{"formula": "monoclinic Ag2 In2 Se3 Te3 Zr2", "sg": "Pm", "xc": "AM05", "remark": "doubtful: it includes the strain energy of another functional's geometry", "formation energy [eV/atom]": -0.61}
{"formula": "AgSb3O6", "sg": "P2/m", "xc": "DFT (LDA)", "formation energy [eV/atom]": -0.99}